Within GGA-PBEsol, ZrO2 (Pca2₁) ((001)-oriented film under +1% epitaxial (biaxial) strain, coherent polarization switching through the tetragonal phase) (remark: the same calculation in r2SCAN+rVV10 missed its lab check; real films switch at far lower fields) is found to have an intrinsic coercive field from the maximum slope of the switching path, forward of 10.5 MV/cm and an Ec (intrinsic, max. path slope, backward) of 10.5 MV/cm.
Within r²SCAN, a Ga atom (bonded to 4 O; 3.13 Å from the defect) at an O vacancy holding one H (charge +1; as H on metal; the missing O was bonded to 2 In and 2 Zn; nearest metals Zn at 1.8 Å, In at 2.1 Å, In at 2.5 Å, Zn at 2.6 Å and In at 3.1 Å) in non-crystalline In–Ga–Zn oxide with [In]:[Ga]:[Zn] = 3:1:2 (remark: such values missed their lab check; a learned potential made the glass; the sign means little, as η is near 1) is found to have a NQCC C_Q for Ga-71 of 15.1 MHz and an electric field gradient asymmetry parameter of 0.92.
Within HSE06 ΔSCF on r2SCAN+rVV10 geometries, a surface Al atom (bonded to 3 O, and to C of the adsorbate; 0.4 Å above the adsorbate-free surface's top heavy atom) beside reacted GaEt3 (split into C4H10Ga (on Al and O) and C2H5 (on Al)) on clean (0001) face of Al2O3 in the alpha phase (0.73 nm⁻² coverage) (remark: its lab check passed, but had no case like this; its calibration, in a metal, may not carry over; other products may be lower) is found to have a binding energy Eb of the aluminum 2p3/2 level with respect to the vacuum level of the surface without adsorbates (calibrated to one measured line) of 78.55 eV.
the gas-phase dissociation Rh(Me-amd)2 → Rh(Me-amd) + Me-amd (Me-amd: N,N'-dimethylacetamidinato) was studied in PBE0-D3(BJ)//ωB97X-D3(BJ) (remark: not checked against measurements; a ground state's spin is unsure), where its BDE at 0 K equals 3.98 eV.
the second transition state in the aqueous oxidation of the Si-H bond of SiH(SiH3)2-H (a cluster model of silicon) by HO2⁻ (1 further explicit water, etchant at 1 mol/L, multistep oxidation; at this point: H-O forms, Si-H breaks and O-O breaks) was studied in B3LYP-D4/C-PCM, where its Si-H bond distance (bond to the leaving group) equals 1.629 Å and its absolute value of the imaginary frequency equals 671 1/cm.
dissociative electron capture by gaseous YCl2(SH) to give YCl(SH) + Cl⁻ was studied in ωB97M-V//ωB97X-D3(BJ) (remark: not checked against measurements), where its 0 K thermochemical threshold energy equals 1.83 eV.
Within RPBE//rev-vdW-DF2, the surface reaction between N(CH3)2* and N2H4* giving HN(CH3)2* and NH2NH* on molybdenum (111) (remark: not checked against measurements) is found to have a reaction energy for separately adsorbed reactants and products of -0.80 eV.
Within ωB97M-V//ωB97X-D3(BJ), gaseous BCl(OH) (name: chloro(hydroxo)boron) is found to have a B 2s contribution to the orbital from which the electron is removed in vertical ionisation of 34 %, a B 2p contribution to the orbital from which the electron is removed in vertical ionisation of 31 %, a Cl 3p contribution to the orbital from which the electron is removed in vertical ionisation of 16 %, an O 2p contribution to the orbital from which the electron is removed in vertical ionisation of 10 %, a portion of the vertically ionised orbital falling outside the shells occupied in the free atoms of 10 % and a r_rms of the orbital vacated on vertical ionisation of 1.5 Å.
Within RPBE, antifluorite Rh2As (remark: not checked against measurements) is found to have a total EPC strength λ of 0.162, a transport EPC constant λtr of 0.160 and an ωln (log-averaged phonon frequency) of 15.9 meV.
Within G0W0 from r2SCAN + r2SCAN relaxation energies, interstitial N in Pb2ZrTiO6 in R3m (remark: a lower state may be missing; the host's gap is unsure; not converged with the cell's size; not checked against measurements) is found to have an ε(-1/0) − Ev of 1.77 eV.
Within HSE06, Zr replacing Y in YAG (yttrium aluminium garnet) in Ia-3d (remark: this method missed its lab check on levels) is found to have a ZPL energy for hole capture by the 0 charge state of 4.95 eV, a lattice relaxation energy for hole capture by the 0 charge state of 0.99 eV, a ⟨ħω⟩ (h⁺ capture, initial q = 0) of 74 meV, a lower limit of the Huang-Rhys parameter for hole capture at q = 0 of 13.3, a classical barrier height Eb for nonradiative h⁺ capture at q = 0 of 3.97 eV and an emission peak energy for radiative hole capture in charge state 0 of 3.96 eV.
Within GGA-PBEsol, Ga on In's site in zinc-blende InAs in F-43m (neutral) is found to have a d_Ga–As (4 nearest As) of 2.50 Å.
Within r²SCAN, a Zn atom (bonded to 4 O at 1.91 to 2.07 Å) in non-crystalline In–Ga–Zn oxide with [In]:[Ga]:[Zn] = 1:3:2 (pristine structure from quench run 7) (remark: such values missed their lab check; a learned potential made the glass) is found to have a nuclear quadrupole coupling constant C_Q of ⁶⁷Zn of 24.3 MHz and an electric field gradient asymmetry parameter of 0.20.
Within r2SCAN+rVV10, the band of the symmetric Si-Cl stretch of Cl bonded to Si (mixed with the torsion of OH bonded to Si; skeletal bend at Si bonded to two Cl and two O; one mode per cell) at the reacting site after the step O-H* + O-SiCl3* → (O)2SiCl2* + HCl (earlier: SiCl4 binds at O-H and loses Cl as HCl) on SiO2 (amorphous, surface OH: 4.1 nm⁻²) (slab model with a cell area of 1.5 nm²) (remark: not checked against measurements; one small patch, and a learned potential made the glass; the product may have lower forms; less sure, as it couples to atoms that were held) is found to have an absolute IR intensity A per cell (E-field perpendicular to the surface) of 36 km/mol.
Within HSE06 (partly with r2SCAN force constants) + T-matrix, Ge replacing Be in wurtzite beryllium monoxide in P6_3mc (electrically neutral) (remark: not checked against measurements) is found to have a frequency of resonant phonon scattering of 2.9 THz.
self-trapped holes (a peroxide at charge +2) in amorphous InGaZnO4 (cooled at 3 K/ps) was studied in HISS (remark: a learned potential made the glass; not checked against measurements, and a related check on crystals missed), where its site-to-site spread (1σ) in the +2/0 transition level for sites at the top of the valence band equals 0.18 eV and its standard deviation over sites at the valence band maximum of the transition level ε(+2/0) relative to the VBM equals 0.16 eV.
Ta(NH2)Br5* → Ta(HBr)(NH)Br4* on the N-terminated ε-TaN(10-11) surface was studied in r2SCAN+rVV10//rev-vdW-DF2 (remark: the same calculation in rev-vdW-DF2 missed its lab check; the barrier may be far too high, as the path may not begin at the reactant's lowest pose), where its energy barrier for the surface reaction from the adsorbed initial state equals 2.39 eV.
missing O atom with N added, near the boundary of amorphous Al2O3 on amorphous In3GaZn2O8 (0.4 Å deep in a-Al2O3, measured from interface 2) was studied in r²SCAN (remark: one site in one model; a metastable level in HSE06; includes a wider rearrangement of the stack; the same calculation in HSE06 missed its lab check), where its +4/+3 trap level above the valence band edge of amorphous In3GaZn2O8 equals 1.01 eV, its +3/+2 trap level above the valence band edge of amorphous In3GaZn2O8 equals 0.31 eV and its +1/0 trap level above the valence band edge of amorphous In3GaZn2O8 equals 0.37 eV.
An O atom (bonded to 1 Ga and 3 Zn; 2.85 Å from the defect) at interstitial H (charge -1; as H on metal; nearest metals Ga at 1.6 Å, Zn at 2.6 Å, Zn at 2.9 Å, Zn at 3.0 Å and Zn at 3.0 Å) in amorphous In-Ga-Zn oxide (In:Ga:Zn = 1:1:4) was studied in LAK on r2SCAN geometries (remark: such values missed their lab check; a learned potential made the glass; usually not the lowest form at this charge), where its ¹⁷O quadrupolar coupling constant C_Q equals 3.26 MHz.
Within LAK on r2SCAN geometries, In-doped Ge (Fd-3m, 3.4×10²⁰ cm⁻³, 0.781 at.% substitutional In) (neutral dopants on a regular lattice, r2SCAN cell of the dopant-free crystal, SOC off, L valley used for the CBM) (remark: not checked against measurements) is found to have a VBM energy of the doped crystal relative to the pristine VBM, after alignment at the host cores of 0.088 eV, a remaining spectral weight at the top of the valence band of 93 %, an In contribution to the valence band maximum of 2.9 %, a shift of the conduction band minimum on doping, referenced to the host atomic cores of 0.026 eV, a spectral weight retained by the conduction band edge of 97 % and an In character at the bottom of the conduction band of 0.2 %.
the gas-phase ion-pair formation e⁻ + GaF(OH)2 → Ga(OH)2⁺ + F⁻ + e⁻ was studied in ωB97M-V//ωB97X-D3(BJ) (remark: not checked against measurements), where its 0 K thermochemical threshold energy equals 9.74 eV.
Within ωB97M-V//ωB97X-D3(BJ), gaseous ReO⁺ (quintet, cation of: rhenium monoxide) (remark: the singlet is spin-contaminated, so the true gap may differ much; a ground state's spin is unsure) is found to have an electronic energy of the singlet state with respect to the quintet state of 0.23 eV.
the gas-phase dissociation As(SiH3)2 → As(SiH3) + SiH3 was studied in B2GP-PLYP-D3(BJ)//ωB97X-D3(BJ) (remark: not checked against measurements), where its BDE at 0 K equals 2.65 eV.
Within harmonic transition-state theory on optB88-vdW//rev-vdW-DF2, the reaction Co(iPr-amd)2* → Co(iPr-amd)* + iPr-amd* on Si-terminated CoSi2(111) (iPr-amd: N,N'-diisopropylacetamidinate) (remark: the same calculation in rev-vdW-DF2 missed its lab check on barriers; the barrier may be far too high, as the path may not begin at the reactant's lowest pose; DFT didn't follow the whole path) is found to have a log10(kf/s⁻¹) at 200 °C of 2.8, a log10(kf/s⁻¹) at 300 °C of 4.7, a log10(kf/s⁻¹) at 400 °C of 6.0, a log10 of the reverse rate constant in s⁻¹ at 300 °C, per site at unit coverages of -16.7 and a log10 of the reaction probability per gas-surface collision at 300 °C of 0.0.
dissociative ionization of gaseous SeCl(NH2) by electron impact to give SeCl + NH2⁺ + 2 e⁻ was studied in B2GP-PLYP-D3(BJ)//ωB97X-D3(BJ) (remark: not checked against measurements), where its 0 K thermochemical threshold energy equals 13.63 eV.
Within r2SCAN + T-matrix and Boltzmann transport, an As interstitial defect in beta-trisilicon tetranitride (charge state +2, 1 unpaired electron, free-carrier scattering neglected, directionally averaged) (remark: this method missed its lab check on dopants that give free carriers; the defect's scattering is probably a little low; leaves out scattering by the defect's spin or reorientation; this method makes the pure crystal's conductivity far too high; rough, as an atom is too loosely held to be harmonic) is found to have a lattice thermal conductivity (LTC) with 1 × 10^17 defects/cm^3 at room temperature of 205 W/(m·K), a κ_lat(300 K) at a defect concentration of 1×10¹⁸ cm⁻³ of 203 W/(m·K), a lattice thermal conductivity (LTC) with 1 × 10^19 defects/cm^3 at room temperature of 189 W/(m·K), a 300 K lattice thermal conductivity at a defect density of 1E20 cm-3 of 123 W/(m·K) and a κ_lat(300 K) at a defect concentration of 1×10²¹ cm⁻³ of 40.5 W/(m·K).
Within r2SCAN + T-matrix and Boltzmann transport, Y on Si's site in 4H-SiC in P63mc (4H polytype, quasi-cubic (k) Si site, charge -1, no free-carrier scattering, averaged over directions) (remark: this method missed its lab check on dopants that give free carriers; the defect's scattering is probably a little low; rough, as it's largely extrapolated to long waves) is found to have a κ_lat(300 K) at a defect concentration of 1×10²¹ cm⁻³ of 55.6 W/(m·K).
Sr7Au3 in P63mc (r2SCAN structure) was studied in r2SCAN + Boltzmann transport with a constant mean free path (remark: not checked against measurements), where its transverse orbital magnetoresistance Δρ/ρ at Bλ = 100 T nm (averaged over three axes) equals 4.6 %, its transverse orbital magnetoresistance Δρ/ρ at Bλ = 1000 T nm (averaged over three axes) equals 90 %, its longitudinal orbital magnetoresistance Δρ/ρ at Bℓ = 100 T nm, averaged over three axes equals 1.7 % and its longitudinal orbital magnetoresistance Δρ/ρ at Bℓ = 1000 T nm, averaged over three axes equals 23 %.
Within PBE0-D3(BJ), gaseous Al(CH3CH(CH3)O)(CH3)2 is found to have a molecular dipole of 0.87 D, an energy of the highest occupied molecular orbital (HOMO) of -7.49 eV, a theoretical HOMO/LUMO gap, ΔE(H-L) of 7.05 eV, a zero-point vibrational energy of 444.2 kJ/mol and a standard-state entropy at 298 K of 441 J/(mol K).
Within rev-vdW-DF2, CH3C(CH3)N/TiN(100) with mixed N/Ti termination (remark: this method missed its lab check) is found to have a ΔEf (vs. CH4(g), NH3(g), H2(g)) of 2.55 eV.
Within PBEsol ΔSCF on HSE06+D3(BJ) geometries, an O atom (bonded to 1 O at 1.44 Å and 3 Hf at 2.29 to 2.32 Å; 1.4 Å from the defect's centre; 3.2 Å into the amorphous HfO2 from the interface) at an O dangling bond (backed by one Hf) (charge +1; 2.4 Å into the amorphous HfO2 from the interface) in a stack of a-HfO2/1L-MoS2 heterostructure (remark: atoms' shifts narrowly missed their lab check; one small model of the interface; atoms move off their sites) is found to have an O 1s binding energy shift relative to the average inside the defect-free amorphous HfO2 of 2.63 eV, an initial-state contribution to the O 1s core-level shift relative to the mean line position inside defect-free amorphous HfO2 of 2.56 eV and a final-state contribution to the O 1s core-level shift relative to the mean line inside defect-free amorphous HfO2 of 0.07 eV.
Within HSE06 on r2SCAN geometries, 7.6×10²⁰ cm⁻³ As-doped SiC (polytype 3C, F-43m, Si-site dopant fraction 1.56%) (neutral dopants in a periodic supercell, undoped r2SCAN lattice parameters, without SOC) (remark: not checked against measurements) is found to have an EF − EC (undoped host with the same number of electrons in jellium) of 0.436 eV.